r2SCAN-D4//ωB97X-D3(BJ) gives gaseous InEt3 (name: triethylindium) (remark: not checked against measurements) a vertical ionization energy of 7.88 eV, an adiabatic ionization energy of 7.11 eV, an adiabatic electron affinity of 0.46 eV and an anion vertical detachment energy of 1.10 eV.
TASK on r2SCAN geometries predicts that F-43m SiGe containing 8.7×10²⁰ cm⁻³ of Al_Ge defects (3.7% of Ge sites) (ordered alloy, periodically repeated neutral dopants, lattice constants fixed at the undoped r2SCAN values, no SOC) (remark: not checked against measurements) has a band velocity relative to the undoped band's (corrected for the array's band folding, at the Fermi surface) of 0.98, a spectral weight kept by the unfolded band (at the Fermi surface) of 92 %, a share of the band on Al (at the Fermi surface) of 3.3 % and a share of the band on the replaced atom before doping (at the Fermi surface) of 2.2 %.
PBEsol on r2SCAN+rVV10 geometries gives a perovskite SrTiO₃ supercell of 4 formula units with 1 Ti replaced by Zn and another 2 by Ta (most stable configuration found, fully relaxed, P1 symmetry, pseudocubic a ≤ b ≤ c) (remark: this method missed its lab check) an optical permittivity along a of 5.14, an optical permittivity along b of 5.14 and an optical permittivity along c of 5.17.
ωB97M-V/SMD//B3LYP-D4 predicts that Ge–Ge bond rupture on HF₂⁻ attack in aqueous medium (germanium represented by the cluster GeH₂(OH)–GeH₃) (microsolvated by 3 additional H2O, c(etchant) = 1 mol/L, direct path without an adduct) (remark: this method missed its lab check; the vibrations don't confirm a saddle) has an electronic energy of the first transition state relative to the separated reactants (Ge-F forms and Ge-Ge breaks) of 64.4 kJ/mol.
HSE06 predicts that substitutional Cl (Cl_C) in C (carbon) in Fd3̄m (charge +2, spin 1/2, about C3v symmetry, nucleus: C with 4 C at 1.54 to 1.55 Å, 2.54 Å from the atom with the most spin, mean of 6 alike) has a principal ¹³C hyperfine value (smallest in size) of 5.30 MHz, a principal ¹³C hyperfine value (middle in size) of 5.56 MHz, a principal ¹³C hyperfine value (largest in size) of 8.69 MHz and a core-polarization part of the isotropic ¹³C hyperfine coupling of -0.69 MHz.
rev-vdW-DF2 gives the reaction 21 AlH3(N(CH3)3)(g) + 2 RhF6(g) → Rh2Al9(s) + 12 AlF(g) + 21 N(CH3)3(g) + 63/2 H2(g) (remark: this method missed its lab check, putting depositions too far uphill) an electronic reaction energy of -19.04 eV, a reaction free energy with each gas at 1 bar (200 °C) of -46.24 eV, a reaction free energy with each gas at 1 bar (300 °C) of -51.52 eV and a reaction free energy with each gas at 1 bar (400 °C) of -56.81 eV.
transition-state theory on optB88-vdW//r2SCAN+rVV10 predicts that Mo(CO)6 adsorbed on a full inhibitor layer of 1,2,4-triazole (bound by triazole → C2H3N3*; 2.7 per nm²) on clean W(110) surface (1.48 nm² supercell, gas pressure 10 Pa) (remark: not checked against measurements; with estimated vibrations) has a log10 of the equilibrium fractional coverage by the intact molecule, ignoring reactions (250 °C) of -6.9.
transition-state theory on optB88-vdW//r2SCAN+rVV10 gives MoO2Cl2 adsorbed on a full inhibitor layer of methanethiol (bound by MeSH + OH* → CH3S* + H2O; 4.5 per nm²) on amorphous Al₂O₃ with 7.2 OH/nm² (1.11 nm² supercell, gas pressure 10 Pa) (remark: not checked against measurements; one patch of a glass that a learned potential made; the slab has a lower form; with estimated vibrations) a log10 of the equilibrium fractional coverage by the intact molecule, ignoring reactions (400 °C) of -5.6.
HSE06 on r2SCAN geometries gives an O vacancy (charge +1; the missing O was bonded to 1 Ga and 2 Zn; nearest metals Ga at 1.9 Å, Zn at 2.1 Å, Zn at 2.5 Å, Zn at 3.2 Å and Ga at 3.3 Å) in amorphous In-Ga-Zn oxide (In:Ga:Zn = 1:1:2) (remark: not checked against measurements; a learned potential made the glass; this form is never the stable one in HSE06) a standard deviation of the whole ESR pattern from In, Ga and H hyperfine splittings of 77.5 mT, a standard deviation of the whole ESR pattern from In, Ga and H hyperfine splittings (without the nucleus that adds most) of 8.1 mT and a participation ratio of the spin (as a share of a cell of about 160 atoms) of 0.031.
r2SCAN+rVV10 predicts that tetragonal (P42/nmc) Hf0.5Zr0.5O2 with Ce on 6.25% of the cation sites (stress-free, one quasi-random Hf15Zr15Ce2O64 cell) has a mean Bader charge of Ce of 2.42 e, a mean Bader charge of Hf of 2.74 e, a mean Bader charge of Zr of 2.70 e and a mean Bader charge of O of -1.35 e.
B3LYP-D4/C-PCM gives the aqueous Si–N cleavage intermediate of Si(OH)₃-NHSi(CH₃)₃ (cluster model for SiCN) with HF₂⁻ as the attacking species (3 further explicit waters, etchant at 1 mol/L, associative path; at this point: adduct) a Si-N distance (bond to the leaving group) of 1.972 Å, a Si-F distance (new bond) of 1.721 Å and an angle between the new bond and the bond to the leaving group of 177 degrees.
RPBE + transition-state theory with r2SCAN vibrations predicts that a vacancy on the Al sublattice (V_Al) in Cu₃Al in Pmmn (in the setting with a < b) (remark: the same calculation in r2SCAN missed its lab check on diffusion in compounds; its lowest form is Cu vacancy plus Cu on Al's site) has a log10 of the defect's own diffusion coefficient in cm²/s at 300 °C (along b) of -10.7.